Simulation summary

* tetragonal Ba<sub>2</sub>Ga<sub>3</sub>Ge<sub>5</sub> in P-4m2: r2SCAN 5p orbital population per Ba atom (occupied states) 5.9, barycentre of the filled part of the Ba 5p band referenced to the Fermi energy -14.07 eV, 4s orbital population per Ga atom (occupied states) 1.2, barycentre of the filled part of the Ga 4s band referenced to the Fermi energy -6.52 eV, 4p orbital population per Ga atom (occupied states) 2.2, barycentre of the filled part of the Ga 4p band referenced to the Fermi energy -3.57 eV
* K3Sb7O9S3 in P63: r²SCAN with spin–orbit coupling band gap E<sub>g</sub> including spin-orbit coupling (r2SCAN) 2.06 eV [measured: optical gap = 2.29 eV (cetineite, single crystal, 298 K, optical absorption threshold)]
* hexagonal Mg<sub>5</sub>Au in P-62m: r2SCAN absorption cross section per unit volume of a small sphere in water from 400 to 700 nm 6.8 μm²/μm³, absorption cross section per unit volume of a small sphere in water from 700 to 1350 nm 2.2 μm²/μm³
* tetragonal Ni<sub>2</sub>RhSb in I-4m2: r2SCAN heat of formation -0.16 eV/atom